Simulation summary

r2SCAN meta-GGA gives Ga11Ca12Si12AsN36 (P1) an E_form of -1.13 eV atom⁻¹.
r2SCAN meta-GGA predicts that W7Re2B4C7 (P3m1) has an E_form of -0.25 eV atom⁻¹.
r2SCAN+rVV10 predicts that GeSi14C15 (Cm) has an E_form of -0.28 eV atom⁻¹.
r2SCAN meta-GGA predicts that TaO5As (Pca2_1) has an E_form of -2.22 eV atom⁻¹.
r2SCAN meta-GGA gives Tl2Zr4C2N (R-3m) an E_form of -0.95 eV atom⁻¹.
r2SCAN+rVV10 gives BiLa3Cs2Te4 (Immm) an E_form of -1.61 eV atom⁻¹.
r2SCAN meta-GGA gives Mg2Ta2W3N8 (Cmcm) an E_form of -1.07 eV atom⁻¹.
r2SCAN meta-GGA gives MoTi2B4C (R-3m) an E_form of -0.84 eV atom⁻¹.
r2SCAN+rVV10 gives Bi7MoO32N8 (Cm) an E_form of -0.76 eV atom⁻¹.
r2SCAN meta-GGA gives KCu3S2 (R-3m) an E_form of -0.54 eV atom⁻¹.
r2SCAN meta-GGA gives NbScC2 (R-3m) an E_form of -0.75 eV atom⁻¹.
r2SCAN meta-GGA predicts that Ag32SbO16N15S8 (P1) has an E_form of -0.03 eV atom⁻¹.
r2SCAN meta-GGA predicts that Ca2AsI (R-3m) has an E_form of -1.65 eV atom⁻¹.
r2SCAN meta-GGA gives yttrium zirconate pyrochlore an E_form of -3.79 eV atom⁻¹. Experiment gives Y2Zr2O7 (Fm-3m) a formation enthalpy of -3.8838 eV/atom (298 K).
r2SCAN meta-GGA predicts that Ga4CdO7 (C2/c) has an E_form of -1.94 eV atom⁻¹.
r2SCAN meta-GGA gives Ni2Pd5 (I4/mmm) an E_form of 0.01 eV atom⁻¹.
r2SCAN meta-GGA gives WNb2Lu3O12 (P-1) an E_form of -3.23 eV atom⁻¹.
r2SCAN meta-GGA gives ZnPtPd4I (P4/mmm) an E_form of -0.17 eV atom⁻¹.
r2SCAN meta-GGA gives Al15ZrHfPa3Lu20C32 (P1) an E_form of -0.56 eV atom⁻¹.
r2SCAN meta-GGA predicts that SnSrTe2 (P-3m1) has an E_form of -1.12 eV atom⁻¹.
r2SCAN meta-GGA gives Sc4Ir5Ga (P4/mmm) an E_form of -0.99 eV atom⁻¹.
r2SCAN meta-GGA predicts that Ti7C6 (P-1) has an E_form of -0.99 eV atom⁻¹.
r2SCAN meta-GGA gives Cu4La4O4SeS3 (P4mm) an E_form of -2.26 eV atom⁻¹.
r2SCAN+rVV10 gives Zn3LaBa (Cmcm) an E_form of -0.25 eV atom⁻¹.
r2SCAN meta-GGA gives W4Rh (P4/mmm) (no spin) an E_form of 0.15 eV atom⁻¹.
r2SCAN+rVV10 gives Bi4NaS7 (P-3m1) an E_form of -0.49 eV atom⁻¹.
r2SCAN+rVV10 gives AcLa27As26 (Pm-3m) (spin polarization neglected) an E_form of -1.43 eV atom⁻¹.
r2SCAN meta-GGA predicts that Ti3BO (Cmcm) has an E_form of -1.49 eV atom⁻¹.
r2SCAN+rVV10 gives BiAl2As (I-42d) an E_form of -0.26 eV atom⁻¹.
r2SCAN+rVV10 gives ScBO (R-3m) an E_form of -2.19 eV atom⁻¹.
r2SCAN+rVV10 predicts that CaBe2As2 (Pnma) has an E_form of -0.73 eV atom⁻¹.
r2SCAN meta-GGA gives GaSi2P3 (P4/m) an E_form of -0.17 eV atom⁻¹.